Calculated properties

According to TPSS, Cs2KAlCl6 (Fm-3m) has a formation energy per atom of -1.90 eV per atom.
According to rVV10, Y₅LaCl₆ (No. 8) has a computed bandgap of 0.00 eV.
According to DFT (PBEsol), Cd₃PbSe₃Te (No. 25) ((010) biaxial strain, ε∥ = +3%, ε⊥ = 0) has a minimum optical phonon frequency ω_min at the Γ point (imaginary modes negative) of 29.13 1/cm, an average ε∞ of 7.874 and a directionally averaged long-wavelength refractive index of 2.806.
At the TM level, In₂ScYN₄ (No. 10) ((001) in-plane biaxial strain of +1.2%) shows a computed bandgap of 1.67 eV.
At the hybrid DFT (HSE06) level, MnZn2CoSe4 (P-42m) (+0.75% uniaxial strain along [001]) shows a minimum optical phonon frequency ω_min at the Γ point (imaginary modes negative) of 64.96 1/cm.
At the BLYP level, A15 InNb₃ shows a DOS near EF (about ±0.2 eV) of 1.690 states/eV per atom.
According to PET-OMAD-S (machine-learned potential), Ag₂Cu₂CaBa (No. 164) has a minimum optical phonon frequency ω_min at the Γ point (imaginary modes negative) of 60.68 1/cm.
According to PET-OMat-S (machine-learned potential), AlCu₂Ta (No. 123) (at the lattice parameters of TaRh₂Al) (remark: without LO-TO splitting) has a highest Γ-point phonon frequency of 249 1/cm.